HSEsol gives the Pb_Sr defect in tetragonal ordered Ba0.5Sr0.5TiO3 (P4mm, tetragonal) (1/4 substitution) a calculated largest energy gap near the Fermi level of 3.253 eV and a calculated E_LUMO − E_HOMO of 3.253 eV. Experiment gives Ba0.5Sr0.5TiO3 (alloy, Pm-3m) an optical gap of 3.2 eV (film, spin-coated at 8000 rpm on Si, annealed at 850 C, Tauc plot from reflectance).